Computed values

According to PET-OMAD-S (machine-learned potential), the (100) facet of C49 Si2Zr (3.7 Å thick film) has a surface energy of 2.02 J/m².
According to r²SCAN+SOC, the (010) facet of orthorhombic MoPdPt [Imm2, No. 44] (9.8 Å thick film) (remark: doubtful: it includes the strain energy of another functional's geometry) has a surface energy of 2.76 J/m².
At the PBEsol level, the (100) facet of tetragonal Au5Pd4 [I4/mmm, No. 139] (4.3 Å thick film) shows a surface energy of 1.74 J/m².
At the LDA+U level, the (100) surface of ZnAlNO [Pca21] (13.7 Å film) (remark: doubtful: it includes the strain energy of another functional's geometry) shows a surface energy of 1.78 J/m².
According to N12, the (100) facet of tetragonal ordered Ba0.5Ca0.5Te2 [P4/nbm, No. 125] (10.3 Å thick film) (remark: doubtful: it includes the strain energy of another functional's geometry) has a surface energy of 0.36 J/m².
At the r²SCAN+rVV10 level, the (100) facet of monoclinic Pb3SSeTe [C2/m, No. 12] (6.5 Å thick film) (remark: doubtful: it includes the strain energy of another functional's geometry) shows a surface energy of 0.62 J/m².
At the r2SCAN level, the (100) facet of tetragonal Al2PtYZn [I4mm, No. 107] (8.2 Å thick film) shows a surface energy of 1.46 J/m².
At the HSE06 level, the (110) facet of tetragonal FeGaV [I4mm, No. 107] (10.0 Å thick film) (remark: doubtful: it includes the strain energy of another functional's geometry) shows a surface energy of 1.92 J/m².
At the BLYP level, the (010) surface of Mg2ZnSi [Amm2] (9.7 Å film) (remark: doubtful: it includes the strain energy of another functional's geometry) shows a surface energy of 0.58 J/m².
At the HSE06 level, the (10-10) facet of hexagonal GeOsSc [P-62m, No. 189] (6.0 Å thick film) (remark: doubtful: it includes the strain energy of another functional's geometry) shows a surface energy of 2.40 J/m².
At the PBEsol level, the (001) facet of monoclinic Mo2Ta5 [C2/m, No. 12] (7.2 Å thick film) shows a surface energy of 3.27 J/m².
According to r²SCAN+SOC, the (010) facet of orthorhombic N5Sc4Zr [Immm, No. 71] (8.9 Å thick film) (remark: doubtful: it includes the strain energy of another functional's geometry) has a surface energy of 1.45 J/m².
At the r2SCAN level, the (11-20) facet of rhombohedral Ag3Pt [R-3m, No. 166] (7.0 Å thick film) shows a surface energy of 1.32 J/m².
At the PBEsol level, the (100) facet of tetragonal NbTa2W5 [I4/mmm, No. 139] (9.0 Å thick film) shows a surface energy of 3.24 J/m².
At the PET-OMAD-S (machine-learned potential) level, the (11-20) facet of rhombohedral CMgTi2 [R3m, No. 160] (9.2 Å thick film) shows a surface energy of 2.16 J/m².
According to PET-OMat-S (machine-learned potential), the (110) facet of monoclinic Br6Tl2Zr [C2/m, No. 12] (11.9 Å thick film) (remark: doubtful: the cells may differ in a second way, such as a distortion that only some of them made, so their differences needn't come from the stated change) has a surface energy of 0.00 J/m².
At the HSE06 level, the (11-20) facet of trigonal RbSTl [P3m1, No. 156] (4.3 Å thick film) shows a surface energy of 0.17 J/m².
According to PBEsol, the (10-10) surface of Pb2SnS2Te [P-3m1] (3.7 Å film) (remark: doubtful: the cell's symmetry or starting geometry may have kept it from a lower structure) has a surface energy of 0.51 J/m².
According to MS-B86bl, the (11-20) surface of SrLaPt2P2 [P-3m1] (8.3 Å film) (remark: doubtful: it includes the strain energy of another functional's geometry) has a surface energy of 1.10 J/m².
According to PET-OMAD-S (machine-learned potential), the (110) facet of tetragonal Pt4V [I4/m, No. 87] (8.7 Å thick film) has a surface energy of 2.38 J/m².
According to MACE-MPA-0+D3(BJ) (machine-learned potential), the (100) facet of monoclinic BBiO3 [P2_1/c, No. 14] (12.4 Å thick film) has a surface energy of 0.47 J/m².
At the LDA level, the (001) facet of monoclinic BaMoO4 [P2_1/m, No. 11] (14.9 Å thick film) (remark: doubtful: it includes the strain energy of another functional's geometry) shows a surface energy of 0.37 J/m².
According to PET-OMAD-S (machine-learned potential), the (10-10) facet of hexagonal Ir2La3PtSn3 [P-62m, No. 189] (6.5 Å thick film) has a surface energy of 1.07 J/m².
According to PBEsol, the (100) facet of orthorhombic AlGa2LaPt [Imm2, No. 44] (8.5 Å thick film) has a surface energy of 1.36 J/m².
At the MACE-MPA-0 (machine-learned potential) level, the (110) facet of cubic MgRh2Si [Fm-3m, No. 225] (6.3 Å thick film) shows a surface energy of 1.39 J/m².
At the HSE06 level, the (110) facet of cubic CrMoV2 [Fm-3m, No. 225] (8.4 Å thick film) (remark: doubtful: it includes the strain energy of another functional's geometry) shows a surface energy of 3.03 J/m².
According to PBEsol, the (11-20) facet of hexagonal CaGeZn [P6_3/mmc, No. 194] (4.2 Å thick film) has a surface energy of 1.07 J/m².
According to r2SCAN, the (010) facet of orthorhombic GeSi2Ti2V [Cmmm, No. 65] (12.8 Å thick film) has a surface energy of 1.07 J/m².
According to PBEsol, the (11-20) facet of rhombohedral NiTe [R3m, No. 160] (20.7 Å thick film) has a surface energy of 0.66 J/m².
According to r²SCAN-L, the (110) facet of cubic MgRhZnZr [F-43m, No. 216] (4.5 Å thick film) (remark: doubtful: it includes the strain energy of another functional's geometry) has a surface energy of 1.37 J/m².
According to PBEsol, the (001) facet of orthorhombic Cu2In [Cmcm, No. 63] (4.3 Å thick film) has a surface energy of 1.06 J/m².
At the MACE-MPA-0 (machine-learned potential) level, the (010) facet of monoclinic Mo8Ti [C2/m, No. 12] (8.8 Å thick film) shows a surface energy of 2.76 J/m².